First-principles data

TiN(111), with a full layer of NH in the places of the next N, Br atom (no bond to the surface; accepting 3 H bonds from N) of reacted HBr (split into Br (with no bond to the surface) and H (on N)), coverage 1.08 per nm² by r²SCAN on r²SCAN+rVV10 geometries (remark: an idealized termination; other products may be lower) → ground-state Bader charge of Br -0.72 e, final-state partial charge on Br from Bader analysis, including the charge of the core hole 0.02 e, increase in the adsorbate's Bader electron population with the core hole (an overestimate of the charge transfer) 0.26
gaseous MoCpMe(CO)3, name: tricarbonyl(cyclopentadienyl)(methyl)molybdenum by G0W0@ωB97X-D3(BJ)//ωB97X-D3(BJ) (remark: not checked against measurements) → binding energy of occupied level 7 counted down from the HOMO, degenerate levels counted once 14.2 eV, binding energy of occupied level 8 counted down from the HOMO, degenerate levels counted once 14.4 eV, binding energy of occupied level 9 counted down from the HOMO, degenerate levels counted once 14.7 eV, binding energy of occupied level 10 counted down from the HOMO, degenerate levels counted once 15.1 eV, binding energy of occupied level 11 counted down from the HOMO, degenerate levels counted once 15.3 eV, binding energy of occupied level 12 counted down from the HOMO, degenerate levels counted once 15.7 eV
F on O's site in amorphous Ga-Zn oxide (Ga:Zn = 1:5), mean over sites by r2SCAN (remark: a learned potential made the glass; not checked against measurements; some of its traps are shallow in r2SCAN, and may ionise in a larger cell) → (−/+) CTL below the CBM -0.65 eV
zircon-type ZrSiO₄, F incorporated on the O sublattice, charge 0, spin 1/2, about Cs symmetry, nucleus: Zr with 7 O at 2.06 to 2.28 Å and 1 F at 2.28 Å, 3.91 Å from the atom with the most spin by DD-PBE0 on HSE06 geometries (remark: hardly checked against measurements for such a metal; this charge is never the stable one; much of the isotropic part may be the PAW potential's error; the isotropic part is numerically unsure by about 3 MHz; the orbital term is left out, and may be large; the isotropic part lacks core polarization) → a_iso(⁹¹Zr) 7.50 MHz
pristine tungsten (110) substrate, Cl atom (bonded to Ta, and to 2 W of the surface; one of 2 alike) of intact adsorbed TaCl5, adsorbed at a surface density of 0.88 × 10¹⁴ per cm² by PBEsol ΔSCF on r²SCAN+rVV10 geometries (remark: its lab check passed, but had no case like this; partly dissociated, with a bond stretched by over 18%; at best metastable, as a reacted form is lower) → Cl 2p3/2 binding energy (referenced to the Fermi level, calibrated to one measured line) 199.25 eV
bilayer of BiTeCl (Te-Bi-Cl from the bottom) on BiTeCl (Cl-Bi-Te from the bottom) in AcB CaB stacking, sites labeled bottom to top, uppercase for anions and lowercase for cations by rev-vdW-DF2 (remark: not checked against measurements; sensitive to the choice of valence shells) → vertical distance between the nearest atomic planes of adjacent layers 3.168 Å
Re_ad on free-standing ML 2H-WS₂ by r²SCAN+rVV10 (remark: the same atoms are lower as another defect; not checked against measurements) → neutral formation energy referenced to hcp Re 6.78 eV
Ga-Zn-O in the amorphous phase (Ga:Zn at. ratio 5:1), Ga atom (bonded to 4 O; 2.93 Å from the defect) at interstitial H (charge -1; as a hydroxyl; nearest metals Ga at 2.4 Å, Ga at 2.5 Å, Ga at 2.9 Å, Ga at 3.0 Å and Ga at 3.2 Å) by r2SCAN (remark: not checked against measurements; a learned potential made the glass; metals trap two of the electrons; includes a lasting rearrangement of the glass; without the cell's charged background, about 0.2 eV higher per unit of positive charge; with the core hole its sign may differ) → initial-state Ga 1s binding energy relative to the average for gallium in the defect-free film 0.03 eV, Ga 1s binding energy shift in the initial-state approximation, relative to the same atom without the defect 0.05 eV
SiC [P6₃mc], Si-site Ge at the Si-core 90° partial (Shockley type, basal plane), 4H polytype, Burgers vector 1/3⟨1-100⟩, line along ⟨11-20⟩, glide plane (0001), core structure: glide set, with the single-period reconstruction, one defect per 12.3 Å of line by HSE06 on r²SCAN geometries (remark: not checked against measurements) → most stable charge state at the dislocation core with the Fermi level at mid-gap 0.00 e, ground-state charge of the defect in bulk material away from the dislocation, EF at the middle of the band gap 0.00 e
In-Zn-O in the amorphous phase (In:Zn at. ratio 2:1), O atom (bonded to 2 In and 1 Zn at 1.93 to 2.12 Å) (the lower in coupling of 2 such), quenched sample no. 8, free of defects by r²SCAN with semicore states (remark: such values missed their lab check; a learned potential made the glass) → ¹⁷O quadrupole coupling C_Q (eQV_zz/h) 3.95 MHz
the reaction Ru(tmm)(CO)3* → Ru(CH2C(CH)CH2)(CO)3* + H* on Ru(10-15) precovered with 8.9 NH per nm², 1.69 nm² cell, tmm: trimethylenemethane by optB88-vdW//rev-vdW-DF2 (remark: the same calculation in rev-vdW-DF2 missed its lab check on clean surfaces' barriers) → activation barrier relative to the adsorbed reactant 1.18 eV, apparent activation energy relative to the gas-phase reactant -0.66 eV, ETS(covered) − ETS(clean), both relative to the gas phase 3.10 eV
a-SiOₓ (x = 1.75, Si₄₀O₇₀ model), one triplet O2 molecule, at one cell's bottleneck, in a ring of 7 Si and 7 O atoms, centred 1.99 Å from the nearest atom of the undisturbed glass, closest contact O to O 2.49 Å, at the transition state by r²SCAN+rVV10 (remark: the glass is a bond-switching model; the search can miss sites where the gas takes an electron or reacts) → Bader charge q_mol of the molecule -0.04 e, molecular spin population as a fraction of that of the isolated molecule 0.99, length of the intramolecular bond (r_intra) 1.227 Å, greatest distance moved by any atom of the glass 0.59 Å, strain energy of the glass network 0.45 eV
ligand redistribution ReCl₅(g) + AlH(CH₃)₂(g) → ReHCl₄(g) + Al(CH₃)₂Cl(g) by ωB97X-D3(BJ) → 298 K reaction entropy at 1 bar 18.6 J/(mol K), ΔZPE of reaction 4.9 kJ/mol
(101) surface of α-cristobalite SiO₂ with a single-silanol density of 4.9 nm⁻², O atom (in C3H9O4Si; bonded to 2 O) of the adsorbed product of the step O-SiHMe(OEt)* + O3 → O-SiMe(OEt)(OOOH)* (earlier: SiHMe(OEt)2 binds at O-H and loses OEt as EtOH), adsorbed at a surface density of 0.61 × 10¹⁴ per cm² by PBEsol ΔSCF on r²SCAN+rVV10 geometries (remark: not checked against measurements; the product may have lower forms; less sure, as electrons probably drifted into a level that the hole pulls down) → O 1s CLS vs. O bonded to 2 O in gas-phase O₃ -6.16 eV
SiHCl₃(a) → SiCl₃(a) + H(a) on Si-terminated NbSi₂(101̄2) predosed to a coverage of 6.5 Br atoms/nm², lateral cell area: 1.53 nm² by harmonic transition-state theory on r²SCAN+rVV10//rev-vdW-DF2 (remark: the same calculation in rev-vdW-DF2 missed its lab check on clean surfaces' barriers; the surface itself rearranges; the barrier may be too high, as the path starts above the reactants' lowest state; the layer rearranges into a higher form than its reference, and a lower one may exist; may be too fast, as any rise to the separated fragments isn't counted) → decadic logarithm of the forward rate coefficient in s⁻¹ at 200 °C -3.4, decadic logarithm of the forward rate coefficient in s⁻¹ at 300 °C -0.8, decadic logarithm of the forward rate coefficient in s⁻¹ at 400 °C 1.0
hydrogen-passivated (2×1) reconstruction of the germanium (001) surface, outside the reaction site, reaction GeCl3* + H* → GeCl2* + HCl(g) (elimination from an adsorbed fragment; the group's Cl leaves with the other site's H) at neighbouring atoms of two dimers in one row (Ge-GeCl3 and Ge-H), lateral cell area of 2.56 nm² by transition-state theory on rev-vdW-DF2//r²SCAN+rVV10 (remark: not checked against measurements; its electronic state is in doubt; the products lie above the transition state) → log10(k/s⁻¹) at 300 °C -0.1, log10(k/s⁻¹) at 400 °C 2.0, log10(k/s⁻¹) at 500 °C 3.6
one Ag atom dissolved in the fluorosilicate dielectric (SiOF) with 7% F, charge state q = +1, arithmetic mean over cells by r2SCAN (remark: the glass is a bond-switching model) → atoms-in-molecules charge of Ag in the pre-migration state 0.79 e, M_tot (initial state of migration) 0.0 μ_B, nearest-neighbor distance of Ag in the initial state of migration 2.37 Å, elastic strain energy of the glass network at the start of migration 0.34 eV
CCO on the (100) surface of rhodium by rev-vdW-DF2 → sum of net atomic Bader charges over the adsorbate -0.40 e, ΔWF on adsorption, 1.16 nm² per adsorbate 0.05 eV, maximum harmonic vibrational wavenumber of the adsorbate 2059 cm⁻¹
amorphous HfO2 with 6.7 OH per nm², reaction O-AlMe2* + H2O → O-AlMe(OH)* + CH4 (co-reactant's ligand exchange; following O-H* + AlMe3 → O-AlMe2* + CH4; the grafted Al is bonded to one O and one OH of the surface), 1.19 nm² cell by transition-state theory on rev-vdW-DF2//r²SCAN+rVV10 (remark: r2SCAN+rVV10 missed its lab check on barriers; a higher saddle may lie on the way; one patch of a glass that a learned potential made; the barrier may be largely the molecule's release from another site) → log10 of the rate constant in s⁻¹ from the adsorbed state at 300 °C 6.0, log10 of the rate constant in s⁻¹ from the adsorbed state at 400 °C 7.0
an N vacancy near the interface of SiO2 on Si3N4 (model 2), 4.9 Å into the amorphous Si3N4 from interface 2, at a site bonded to 3 Si by TASK (remark: one site in one model; a metastable level in HSE06; the carrier is trapped on other atoms nearby; its rebonding leaves an atom further out short of a bond; the same calculation in HSE06 missed its lab check) → +3/+2 CTL referenced to the VBM of amorphous Si₃N₄ 1.24 eV
amorphous In-Ga-Zn-O (In:Ga:Zn = 3:2:1), In atom (bonded to 6 O at 2.11 to 2.28 Å) (the higher in coupling of 2 such), quenched sample no. 5, free of defects by LAK on r²SCAN geometries (remark: such values missed their lab check, which had only other elements; a learned potential made the glass) → ¹¹⁵In NQCC (C_Q) 172 MHz
SiO₂ layer on Si₀.₇₅Ge₀.₂₅(110) strained to match silicon in-plane, Si dangling bond (backed by three Si, a centre of the Pb family) near the interface, 0.9 Å into the Si0.75Ge0.25 from interface 1, total charge 0, reaction: Si-H → bare Si + H in a nearby bond by RPBE (remark: one path at one site in one model; the same calculation in HSE06 missed its lab check) → activation energy of the forward reaction 2.41 eV, reverse reaction barrier 0.69 eV, ΔE = E_final − E_initial 1.73 eV
vacancy-compensated Hf-doped zinc-blende ZnO (Hf on 4.17% and vacancies on 4.17% of cation sites), fully relaxed Zn₄₄Hf₂O₄₈ supercell, one special quasi-random structure by PBEsol (remark: not checked against measurements) → a 4.542 Å
the aqueous cleavage of the Si-Si bond of SiH(OH)2-SiH3 (a cluster model of silicon) by F⁻ with NH4⁺, 3 further explicit waters, etchant at 1 mol/L, its parts already together, associative path by LC-ωPBE-D3(BJ)/SMD//B3LYP-D4 (remark: this method missed its lab check) → Gibbs free energy of activation ΔG‡ at 25 °C for the greatest climb from the reactants or any previously reached minimum 69.2 kJ/mol, log10 of the Eyring rate constant per bond (s⁻¹) at 25 °C and 1 M preassociated etchant 0.7
diamond cubic Si [Fd-3m], In on Si's site next to S on Si's site, charge 0, spin 1/2, about C3v symmetry, nucleus: S with 3 Si at 2.38 to 2.39 Å and 1 In at 2.69 Å, part of the defect, 2.38 Å from the atom with the most spin by DD-PBE0 on HSE06 geometries (remark: probably depends on the cell's size; the isotropic part lacks core polarization) → isotropic hyperfine parameter a for ³³S 225 MHz, ³³S anisotropic hf interaction constant b (A_parallel = a_iso + 2b) 2.05 MHz
V_O–H complex near the a-HfO₂/a-SiO₂ interface, d_int = 5.5 Å (in a-SiO₂, from interface #1) by r2SCAN (remark: one site in one model; the passivant doesn't stay bonded at the defect; not checked against measurements) → hydrogen binding energy (positive when bound, relative to the free atom) for a charge-conserving reaction at q = +2 1.07 eV
amorphous In-Ga-Zn oxide (In:Ga:Zn = 4:2:3), Zn atom (bonded to 5 O; 3.12 Å from the defect) at interstitial H (charge -1; as H on metal; nearest metals Zn at 1.6 Å, In at 2.0 Å, Zn at 2.7 Å, Zn at 2.8 Å and Zn at 3.1 Å) by LAK on r²SCAN geometries (remark: such values missed their lab check; a learned potential made the glass; usually not the lowest form at this charge; includes a lasting rearrangement of the glass; the sign means little, as η is near 1) → ⁶⁷Zn NMR quadrupolar coupling parameter C_Q -14.3 MHz
WO₃ [P2₁/c], Ce incorporated on the W sublattice by r²SCAN with HSE06 band edges (remark: less sure for a partly filled d or f shell; the host's gap is unsure; not checked against measurements) → (0/2+) CTL above the VBM 1.13 eV, (0/2+) CTL below the CBM 1.98 eV, (2−/0) CTL above the VBM 1.41 eV, (2−/0) CTL below the CBM 1.69 eV
AlN(10-10), with one F on each top Al and one H on each top N, surface F atom (bonded to Si of the adsorbate; accepting an H bond from N; 0.9 Å above the adsorbate-free surface's top heavy atom) beside reacted SiH2Cl2 (split into ClFH2Si (with F from the slab, with no bond to the surface) and Cl (on Al)), adsorbed at a surface density of 1.08 × 10¹⁴ per cm² by r²SCAN ΔSCF on r²SCAN+rVV10 geometries (remark: its lab check passed, but had no case like this; other products may be lower) → F 1s binding energy (referenced to the vacuum level of the adsorbate-free surface, calibrated to one measured line) 692.96 eV
bare (110) surface of GaAs, etch step *AsH + HCl(g) → Cl (on 1 Ga) + *AsH-H (HCl splitting its H-Cl bond; once the site has reacted with 1 HCl), 1.35 nm² slab model by r²SCAN+rVV10 (remark: its k-points omit Γ, so the gap may be too wide) → vacuum-aligned HOMO level of the starting slab -5.76 eV, lowest unoccupied orbital energy of the initial slab on the absolute vacuum scale -4.06 eV
HMe-amd adsorbed on Al/Cu-terminated θ-CuAl2(101), HMe-amd: N,N'-dimethylacetamidine by detailed balance with unit sticking on r²SCAN+rVV10//rev-vdW-DF2 (remark: the same calculation in rev-vdW-DF2 missed its lab check on binding energies) → base-10 logarithm of the desorption rate constant in s⁻¹ at 200 °C -0.2, base-10 logarithm of the desorption rate constant in s⁻¹ at 300 °C 2.9, base-10 logarithm of the desorption rate constant in s⁻¹ at 400 °C 5.0
Ti₅Si₃ [P6₃/mcm], interstitial F diffusion, direction of minimum diffusivity, lying in the (001) plane by PBEsol + harmonic transition-state theory on rescaled r²SCAN geometries and vibrations (remark: not checked against measurements) → base-10 logarithm of the diffusivity D (m²/s) at 100 °C -62.9, base-10 logarithm of the diffusivity D (m²/s) at 400 °C -37.5, base-10 logarithm of the diffusivity D (m²/s) at 800 °C -25.6, diffusion Ea (local Arrhenius slope, 400 °C) 4.24 eV, log₁₀ of the diffusivity prefactor in m²/s at 400 °C -5.7